DFT results

Cd2CuGaTe4(103) slab (I-4, No. 82)
functional: r2SCAN+rVV10
surface energy: 0.52 J/m²

SeTa2(001) slab (P4/nmm, No. 129)
functional: optB86b-vdW
surface energy: 0.27 J/m²

Mg2Ir5ZnB2 (P4/mbm), (210) surface
functional: DFT-r2SCAN
surface energy: 2.12 J/m²

Cd2V2O7 (Fd-3m), (111) surface
functional: DFT-r2SCAN
remark: perhaps lowered by a distortion
surface energy: 1.15 J/m²

CdGe2Sc2(210) slab (P4/mbm, No. 127)
functional: DFT-r2SCAN
surface energy: 1.19 J/m²

Ag2CdS3SiTe(010) slab (Cm, No. 8)
functional: DFT-r2SCAN
surface energy: 0.40 J/m²

Hf5TiN5 (C2/m), (010) surface
functional: DFT-r2SCAN
surface energy: 1.63 J/m²

HgInPSe(11-20) slab (R3m, No. 160)
functional: r2SCAN+rVV10
surface energy: 0.55 J/m²

Ba2MnGe2O7 (P-421m), (101) surface
functional: DFT-r2SCAN
surface energy: 0.79 J/m²

NpSe3 (P21/m), (001) surface
functional: r2SCAN+rVV10
surface energy: 0.15 J/m²

AsNiO3(-121) slab (P1, No. 1)
functional: r2SCAN+U
surface energy: 0.85 J/m²

Cd4Te5Zn(11-23) slab (R3m, No. 160)
functional: DFT-r2SCAN
surface energy: 0.33 J/m²

GeHInSr(01-13) slab (P3m1, No. 156)
functional: r2SCAN+rVV10
remark: may be polar
surface energy: 0.89 J/m²

Fe5Ir3(001) slab (Cmmm, No. 65)
functional: DFT-r2SCAN
surface energy: 2.46 J/m²

InScTe3(10-17) slab (R3m, No. 160)
functional: r2SCAN+rVV10
surface energy: 0.52 J/m²

chalcopyrite As2MgSi(102) slab (I-42d, No. 122)
functional: DFT-r2SCAN
surface energy: 0.75 J/m²

Au3CsSi2(100) slab (Pmmn, No. 59)
functional: DFT-r2SCAN
surface energy: 0.56 J/m²

Ni6Pr3Si2(310) slab (Im-3m, No. 229), nonmagnetic calculation
functional: DFT-r2SCAN
surface energy: 1.39 J/m²

BNi2(312) slab (I4/mcm, No. 140), nonmagnetic calculation
functional: DFT-r2SCAN
surface energy: 2.53 J/m²

N6O2S(001) slab (C2/c, No. 15)
functional: r2SCAN+rVV10
surface energy: 0.11 J/m²

Se7TeZn8(211) slab (F-43m, No. 216)
functional: r2SCAN+rVV10
remark: may be polar
surface energy: 0.83 J/m²

CoV3(211) slab (Pm-3n, No. 223), nonmagnetic calculation
functional: DFT-r2SCAN
surface energy: 3.26 J/m²

Si24Ta11Zr(20-1) slab (C2, No. 5)
functional: DFT-r2SCAN
surface energy: 2.20 J/m²

Ce3Rh4(10-11) slab (R-3, No. 148)
functional: DFT-r2SCAN
surface energy: 1.18 J/m²